HSE06 on r2SCAN geometries gives an O atom (bonded to 1 In, 1 Ga and 1 Zn at 1.83 to 2.08 Å) in reduced-density amorphous InGaZnO4 (ρ = 5.24 g cm⁻³) (no defects, quench #1) (remark: such values missed their lab check; a learned potential made the glass) a ¹⁷O NMR quadrupolar coupling parameter C_Q of 5.34 MHz.